Simulation summary

optB88-vdW predicts that Fe₇Co₅Pt₂ (Cmmm) has a net spin moment of 2.0 μB/atom.

WC predicts that a Sn atom occupying a Pd lattice site (site 4 of 4) in Ba₂Pd₇Hg₃O₁₄ (C2/m) (sublattice concentration 1/7) has an electronic density of states near the Fermi level (within about 0.4 eV) of 0.224 states/eV per atom.

rev-vdW-DF2 gives N substituting for O (site 1 of 12) in WRe3O12 (Pmm2) (8.33% N) (remark: doubtful: the average over energy may be far from the value at the Fermi level itself, and can even change the other way) an electronic density of states near the Fermi level (within about 0.4 eV) of 0.290 states/eV per atom.

MACE-MPA-0 (machine-learned potential) predicts that a neutral Zn vacancy in Y₃TlZnP₄ (P-43m) (pure-element reservoirs, 36-atom supercell) has a formation enthalpy of 1.3 eV.

PBE+D3(BJ) gives 15R-SiC a calculated largest gap near EF of 1.953 eV and a calculated energy of the lowest unoccupied state relative to the highest occupied state of 1.953 eV. When it is measured, the band gap is 3.0 eV (15R, indirect).

r2SCAN predicts that SnSi₂ (P3m1) has an electronic density of states near the Fermi level (within about 0.4 eV) of 0.072 states/eV per atom.

rev-vdW-DF2 predicts that a sheet of InOBr (Pmmn) (thickness of 2 layers) has an energy of cleavage of 0.2 J/m².

PW91 gives Mg3As2 (Pn-3m) an electron effective mass m* of 0.08 m_e.